DFT results

formula, space group, system, theory, remark, result
TiNbRu2, Fm-3m, "(110) surface, 6.6 Å film", GGA-PBEsol, -, mean distance to the nearest neighbour 2.616 Å; distance between the film's outermost nuclei 4.479 Å; shortest distance between two atoms 2.547 Å
GeSSeSn, No. 26, "atomically thin sheet, 1-layer slab", HSE06@PBE, -, calculated smallest direct gap 2.047 eV
HfN3Zr2(10-10) surface, No. 164, 8.4 Å thick film, GGA-PBE, -, mean distance to the nearest neighbour 2.157 Å; distance between the film's outermost nuclei 7.086 Å; shortest distance between two atoms 2.034 Å
CCaFKO3, -, "film, in (11-20) orientation,, approximately 8 Å thick, with S on the outermost O sites", PBE+D4, -, ionization potential 5.5 eV
GaAlSbAs, R3m, "(11-20) surface, 8.3 Å film", r2SCAN+D3(BJ), -, ionization potential 5.1 eV
AlAsN2O(010) surface, No. 9, 5.8 Å thick film, HSE06@PBE, -, ionization potential 7.1 eV
AsBiSiZn(11-20) surface, No. 160, 6.2 Å thick film, GGA-PBEsol, -, density of states within about 0.2 eV of the Fermi level 0.477 states/eV per atom
ordered PtSi0.25Ge0.75, No. 6, -, PET-OMat-S (machine-learned potential), -, volume 16 Å³ per atom
ordered LiMg0.5Cd0.5(110) surface, No. 225, 7.1 Å thick film, GGA-PBE, doubtful, density of states within about 0.2 eV of the Fermi level 0.475 states/eV per atom
AsGa3Sb2, No. 156, -, LDA, doubtful, density of states within about 0.4 eV of the Fermi level 0.045 states/eV per atom
Ge2Pt, No. 58, -, GGA-PBEsol, -, energy of formation -0.4 eV per atom
AlBiGaInSb4(100) surface, No. 82, 6.4 Å thick film, GGA-PBEsol, -, ionization potential 4.8 eV
GaAlNAs, P3m1, "(11-20) surface, 3.6 Å film", optB88-vdW, -, surface energy 0.3 J/m²
Mg2N4SiSn, No. 6, -, r²SCAN, -, energy of mixing from MgSnN2 and MgSiN2 in the R3m structure 21.96 meV/atom
ordered W0.5Mo0.5Si2(100) surface, No. 12, 3.9 Å thick film, GGA-PBE, -, work function 4.4 eV
SrF2, Pnma, -, GGA-PBE, -, calculated smallest direct gap 7.361 eV